First-principles data

We ran PBE+D3(BJ) on Ca6SiGeO2 (Imm2) and found that its energy of mixing from Ca3SiO and Ca3GeO in the Imma structure is 0.241 meV/atom.